First-principles data

Sb_Ti-doped TiO$_{2}$ anatase (I41/amd) at 6.25% Ti-site occupancy (1.8×10^21 cm^-3), periodic array of neutral dopants, at the undoped r2SCAN lattice, no spin-orbit coupling by TASK on r²SCAN geometries (remark: not checked against measurements) -> electron–dopant coupling strength (RMS matrix element × cell volume, Δk = 0.66 Å⁻¹, 0.12 eV from the CB edge) 37 eV Å³